DFT results

When tetragonal Zn2NbSi in P4/mmm, No. 123 is calculated with DFT-PBEsol (remark: without LO-TO splitting), the highest zone-center phonon frequency is 316 cm⁻¹.
We ran DFT-r2SCAN on GaAlN2 in P4/nmm (+1.6% biaxial strain in the (001) plane, other dimensions held) and found that its mean distance to the nearest neighbour is 2.032 Å, its shortest distance from N to its first shell of neighbours is 1.995 Å and its longest distance from N to its first shell of neighbours is 2.157 Å.
When tetragonal yttrium disilicide is calculated with DFT-PBEsol, the lowest optical phonon at the zone centre (negative if imaginary) is 104.5 cm⁻¹.
We ran DFT-PBEsol on PdNiGe in P4/nmm and found that its density of states within about 0.2 eV of the Fermi level is 0.159 states/eV per atom.
We ran r2SCAN+rVV10 on VHf2S3Se3 in P3m1 and found that its net magnetic moment is 0.12 μB per atom.
When monoclinic Si3GeC6 in Cm, No. 8 ((100) in-plane biaxial strain of +0.75%) is calculated with DFT-HSE06, the calculated smallest direct gap is 1.943 eV, the energy relative to the unstrained cell is 1.831 meV/atom and the mean in-plane stress, positive in tension is 3.843 GPa.
When BeMgCd2Te4 in P-42m is calculated with DFT-PBEsol, the static dielectric constant is 10.2.
When monoclinic ZrSeTe in C2/m, No. 12 (+1.6% [100] uniaxial strain) is calculated with rVV10 (remark: without LO-TO splitting), the highest zone-center phonon frequency is 222 cm⁻¹.